compound	symmetry	functional	reduction in band dispersion at EF by G₀W₀ corrections to r²SCAN [%]	occupied band width W_occ (G0W0 starting from r²SCAN) [eV]	quasiparticle residue ZF at the Fermi surface in G₀W₀ starting from r2SCAN
perovskite CaNbO3	-	G0W0 from r2SCAN	8	0.94	0.60
CaN4	I4/mmm, no. 139	G0W0 from r2SCAN	9	1.39	0.56
In3Br4	Pm-3m, no. 221	G0W0 from r2SCAN	-8	6.46	0.66
BaNb3S6	P-62m, no. 189	G0W0 from r2SCAN	-4	0.79	0.61
Ba2MgTaO6	Fm-3m, no. 225	G0W0 from r2SCAN	3	5.50	0.45
KBaHgSbO6	F-43m, no. 216	G0W0 from r2SCAN	-3	7.34	0.54
InNb3S6	P-62m	G0W0 from r2SCAN	1	7.65	0.68
Ba2ScHfO6	Fm-3m, no. 225	G0W0 from r2SCAN	5	4.23	0.46
Ta2O3F3	R-3m, no. 166	G0W0 from r2SCAN	8	0.49	0.58
Sb2O3F3	R32, no. 155	G0W0 from r2SCAN	-3	1.54	0.55
BaNb3O6	P6322, no. 182	G0W0 from r2SCAN	-6	0.70	0.60
ordered Hg0.2Cd0.8O	I4/m, no. 87	G0W0 from r2SCAN	-19	4.72	0.66